Computed values

heavily magnesium-doped InAlP2 (P-4m2) with 12.5% indium-site substitution (1.4×10²¹ cm⁻³), ordered alloy, periodic array of neutral dopants, at the undoped r2SCAN lattice, no spin-orbit coupling
functional: TASK on r2SCAN geometries
remark: the same calculation in HSE06 missed its lab check
m*h,opt of the undoped host at matched carrier density with jellium compensation: 0.684 m_0
unscreened plasma energy of the undoped host at the same hole concentration with a jellium background: 1.66 eV

heavily Zn-doped InAlP2 (P-4m2) with 3.12% substitution on the In sublattice (3.4×10²⁰ cm⁻³), ordered alloy, periodic array of neutral dopants, at the undoped r2SCAN lattice, no spin-orbit coupling
functional: LAK on r2SCAN geometries
remark: the same calculation in HSE06 missed its lab check
conductivity effective mass of the undoped host with the same number of holes in the rigid-band model: 0.636 m_0
rigid-band unscreened plasma energy of the pristine host at equal hole density: 0.859 eV

AlSb (space group F-43m) doped with Ge to 1.1×10²¹ cm⁻³ (6.25% substitution of Sb), periodic array of neutral dopants, at the undoped r2SCAN+rVV10 lattice, no spin-orbit coupling
functional: TASK on r2SCAN geometries
remark: the same calculation in HSE06 missed its lab check
conductivity effective mass of the undoped host with the same number of holes in the rigid-band model: 0.435 m_0
rigid-band unscreened plasma energy of the pristine host at equal hole density: 1.84 eV